First-principles data

compound & space group & case & experimental value & functional & remark & result \\
\hline
layered LiMoO$_2$ & R$\bar{3}$m & - & - & LAK & - & density of electronic states g(E) within roughly 0.4 eV on either side of the Fermi level 0.241 states/eV per atom \\
α-PbO & P4/nmm & - & - & r2SCAN+rVV10 & without LO-TO splitting & highest optical phonon frequency at Γ 422 cm^-1 \\
Ti$_2$FeIr$_2$PdAl$_2$ & P$\bar{4}$m2 & - & - & PBEsol & - & minimum optical phonon frequency ω$_{min}$ at the Γ point (imaginary modes negative) 97.86 cm^-1 \\
PbZn$_4$Se$_3$Te$_2$ & R3m & on the lattice of CdZn4Se3Te2 & - & PBEsol & without LO-TO splitting & highest optical phonon frequency at Γ 237 cm^-1 \\
LuCuOTe & P4/nmm & - & - & HISS & - & bulk modulus B$_0$ 84 GPa \\
W4S3Se5 & P3m1 & +1.2% biaxial strain in the (0001) plane & - & rVV10 & - & elastic strain energy 4.091 meV/atom; mean in-plane stress σ$_∥$ (positive = tensile) 2.644 GPa \\
CuInGeTe3Se & P1 & - & - & LDA & doubtful & electron band mass 0.33 mₑ \\
TaCuSn & P6$_3$/mmc & - & - & PET-OMAD-S (machine-learned potential) & - & bulk modulus B$_0$ 155 GPa \\
V$_3$In & Pm$\bar{3}$n & on the lattice of Ta3In & - & PBEsol+SOC & - & net magnetic moment μ 0.48 μ_B/atom \\
YPd$_2$Ge$_2$ & I4/mmm & +1% uniaxial strain along [100], other dimensions held & - & PET-OMat-S (machine-learned potential) & without LO-TO splitting & highest optical phonon frequency at Γ 250 cm^-1 \\
YNi$_2$GeSb & I4mm & - & - & LDA & - & volume 16.8 A^3/atom \\
LuGaB$_2$O$_6$ & R$\bar{3}$ & - & - & r²SCAN & - & directional harmonic mean hole mass ⟨1/m$_h$*⟩⁻¹ 1.824 mₑ \\
Sc$_2$AlN$_3$ & Pmmn & - & - & PET-OMAD-S (machine-learned potential) & without LO-TO splitting & highest optical phonon frequency at Γ 710 cm^-1 \\
Ti$_3$Nb$_3$Al$_2$C$_4$ & P$\bar{3}$m1 & - & - & r²SCAN & - & ΔH$_f$ -0.80 eV/atom \\
Ga$_2$Se$_3$ & Cm & - & Ga2Se3 (cubic, F-43m): formation enthalpy -408.8 kJ/mol (298 K) & r2SCAN+D4 & - & ΔH$_f$ -0.68 eV/atom \\
InScAl$_3$N$_5$ & R3m & +1.2% uniaxial strain along [0001] & - & MACE-MPA-0 (machine-learned potential) & - & volume 12.6 A^3/atom \\
Li$_2$YSbTe$_3$Se & Pm & - & - & r²SCAN & - & mean interatomic distance between tellurium and its 6 nearest neighbouring atoms 3.104 Å; mean interatomic distance between selenium and its 6 nearest neighbouring atoms 2.866 Å \\
FePt2Cu & P4/mmm & - & - & HSE06 & - & volume 13.9 A^3/atom \\
FrKTiCl$_6$ & F$\bar{4}$3m & - & - & PBEsol & - & ΔH$_f$ -1.87 eV/atom \\
SrZn$_2$SiAs & I4mm & - & - & PBEsol & - & product of resistivity and electron mean free path along the c direction 9.049 10⁻¹⁶ Ω m² \\
Pt$_3$Pb & Pm$\bar{3}$m & on the lattice of Pt3Al & - & HSE06 & without LO-TO splitting & highest optical phonon frequency at Γ 228 cm^-1 \\
HfRuIrTl & F$\bar{4}$3m & - & - & r²SCAN & - & computed bandgap energy 0.00 eV \\
Y2InSe & R-3m & - & - & BLYP & - & density of electronic states g(E) within roughly 0.2 eV on either side of the Fermi level 0.467 states/eV per atom; average Fermi velocity 4.737 10⁵ m/s \\
MgLaNS & R3m & - & - & WC & doubtful: it includes the strain energy of another functional's geometry & ΔH$_f$ -1.58 eV/atom \\